compound & space group & method & result \\
\hline
SrNiAlGe2 & I4mm & r2SCAN+rVV10 & atomic volume 18.9 A^3/atom \\
AuZn$_3$ & Pm-3m & PET-OMat-S (machine-learned potential) & G$_H$ 12.88 GPa; polycrystalline Young's modulus (Hill) 36.88 GPa; elastic constant C$_{11}$ 106.4 GPa; elastic constant C$_{12}$ 82.31 GPa; elastic constant C$_{44}$ 13.45 GPa; Poisson's ratio (Voigt–Reuss–Hill average) 0.432 \\